Computed values

[EV93] Mn5CoNi4 (P4/m): net magnetization = 2.28 μB per atom
[v2-sregTM] Ti3In (Fm-3m), (110) surface, 6.9 Å film (remark: doubtful: the cell's symmetry or starting geometry may have kept it from a lower structure): net magnetization = 0.69 μB per atom
[DFT-r2SCAN] monoclinic vanadium tin sulfide (V2Sn3S10) (#12): net magnetization = 0.13 μB per atom
[HSEsol] MnNi2Al3, (110) film, about 8 Å thick: net magnetization = 0.52 μB per atom
[r2SCAN+D3(BJ)] PtV2Se6 (C2/m), sheet, 2 layers: net magnetization = 0.24 μB per atom
[WC] tetragonal CoPd3 intermetallic (#139), (100) facet, 7.6 Å slab: net magnetization = 0.78 μB per atom
[DFT-PBEsol] MnPd4 (I4/m), (001) surface, 7.8 Å film (remark: not the ground state): net magnetization = 0.97 μB per atom
[DFT-HSE06] NbFeNi2 (I4/mmm): net magnetization = 0.62 μB per atom
[r2SCAN+SOC] tetragonal zirconium vanadium nitride (ZrVN2) (#123): net magnetization = 0.54 μB per atom
[DFT-PBEsol] tetragonal Ti4Fe5Ga intermetallic (#123), (101) facet, 5.7 Å slab: net magnetization = 0.46 μB per atom
[optPBE-vdW] orthorhombic barium ytterbium nickel oxide (BaYb2NiO5) (#71), (100) facet, 3.7 Å slab (remark: 4f moments left out): net magnetization = 0.22 μB per atom
[vdW-DF-cx] Fe6GaGe (Fm-3m): net magnetization = 1.66 μB per atom